Computed values

compound, symmetry, system, method, result, lab value
Si₃GeN₄SeO, "P1, triclinic", "+1.5% biaxial strain in (100), no Poisson relaxation", r2SCAN, CBM effective mass 0.44 m₀, -
NbCu, "R-3m, rhombohedral", -, PBE, formation enthalpy 0.2 eV per atom, -
MoReS₂Se₂, "P-6m2, hexagonal", under uniaxial strain of +1% in the [1-100] direction, PBE+D3(BJ)+SOC, "density of states within about 0.2 eV of the Fermi energy 0.434 states/eV per atom; strain energy per atom 1.020 meV atom⁻¹; σ (uniaxial, tension positive) 1.603 GPa", -
TeSe2, P43212, -1% biaxial strain in the (110) plane, PBE, strain perpendicular to the (110) plane 0.424 %, -
beta-SnSe, -, -, r2SCAN+rVV10, formation enthalpy -0.5 eV per atom, "formation enthalpy = -94.5 kJ/mol (β, 298 K)"
MnTa2W2Cr, C2/m, -, PET-OMat-S (machine-learned potential), formation enthalpy 0.0 eV per atom, -
SnSi₂O₆, "C222, orthorhombic", -, HSE03, calculated lowest direct bandgap 4.870 eV, -
NbCoAl₂, "I-4m2, tetragonal", -, PBE, calculated VBM–CBM gap 0.0 eV, -
bcc Li, -, -, PBEsol, lattice constant a 3.427 angstrom; crystallographic density Dx 0.573 g/cm³; average nearest-neighbor distance ⟨dNN⟩ 2.968 angstrom, "a = 3.5 Å (bcc, 298 K), density = 0.53 g/cm³"
Hf₂TiN₃, "C2/m, monoclinic", -, PET-OMat-S (machine-learned potential), formation enthalpy -1.8 eV per atom, -
PdPtSi₂, "Pmn2₁, orthorhombic", "(001) biaxial strain, ε = +3%", PET-OMAD-S (machine-learned potential), cell volume per atom 15 Å³ per atom, -
Sn₂SbI, "P3m1, trigonal", -, SCAN, formation enthalpy -0.1 eV per atom, -